DFT results

LiGa4PbAs3 [P-43m], (221) surface plane by r²SCAN => specific surface energy 0.49 J/m²
CeMgScN3 [Imm2], (103) surface by r²SCAN => specific surface energy 0.86 J/m²
K2AgHgAsSe [P-3m1], (11-23) surface by r2SCAN+rVV10 => specific surface energy 0.58 J/m²
Zr6MnRu3Al2O2 [P4mm], (113) surface plane by r²SCAN (remark: perhaps lowered by a distortion) => specific surface energy 1.98 J/m²
CoPd3Ge2 [P-62m], (10-10) surface plane by r²SCAN => specific surface energy 1.44 J/m²
Cu3ScTi3O9 [P3], (01-11) surface plane by r²SCAN => specific surface energy 0.98 J/m²
ScTiTa2B8 [Pmmm], (102) surface plane by r²SCAN => specific surface energy 2.83 J/m²
Zr3Co3GaSi2 [P-62m], (20-21) surface plane by r²SCAN => specific surface energy 2.09 J/m²